{"formula": "In2AgMnSe3S", "sg": "Cm", "xc": "MACE-MPA-0 (machine-learned potential)", "isotropic aggregate VS [km/s]": 1.245, "θD^el [K]": 138.5}
{"formula": "Ti12C3ON2", "sg": "Cmm2", "xc": "PBEsol", "isotropic aggregate VS [km/s]": 5.051, "θD^el [K]": 721.1}
{"formula": "Ni4ZrTiHfSi4", "sg": "Imm2", "xc": "PET-OMat-S (machine-learned potential)", "isotropic aggregate VS [km/s]": 3.735, "θD^el [K]": 514.8}
{"formula": "Ni4Zr3Si3Ge", "sg": "Imm2", "xc": "MACE-MPA-0 (machine-learned potential)", "isotropic aggregate VS [km/s]": 3.869, "θD^el [K]": 522.2}
{"formula": "NiRh3", "sg": "Pmmm", "xc": "r2SCAN", "isotropic aggregate VS [km/s]": 3.370, "θD^el [K]": 475.9}
{"formula": "ordered BaCu2Te0.75Se1.25", "sg": "Pm", "xc": "MACE-MPA-0 (machine-learned potential)", "isotropic aggregate VS [km/s]": 1.820, "θD^el [K]": 209.9}
{"formula": "Zn2CaRb2SeS3", "sg": "Cm", "xc": "SevenNet-0 (machine-learned potential)", "isotropic aggregate VS [km/s]": 1.920, "θD^el [K]": 213.3}
{"formula": "ordered GeMgSe0.5STe0.5", "sg": "Cm", "xc": "PET-MAD-S 1.6 (machine-learned potential)", "isotropic aggregate VS [km/s]": 2.607, "θD^el [K]": 306.4}
{"formula": "InAl2GaP3As", "sg": "Pm", "xc": "PET-OMat-S (machine-learned potential)", "isotropic aggregate VS [km/s]": 3.291, "θD^el [K]": 384.0}
{"formula": "Ti2Zr3C4N", "sg": "Imm2", "xc": "PET-OMat-S (machine-learned potential)", "isotropic aggregate VS [km/s]": 5.058, "θD^el [K]": 730.7}
{"formula": "Pt4Ni4Ru4Ti3Ta", "sg": "Immm", "xc": "MACE-MPA-0 (machine-learned potential)", "isotropic aggregate VS [km/s]": 2.974, "θD^el [K]": 409.8}
{"formula": "Au2Pd2W", "sg": "Cm", "xc": "EAM (force field)", "isotropic aggregate VS [km/s]": 1.458, "θD^el [K]": 193.3}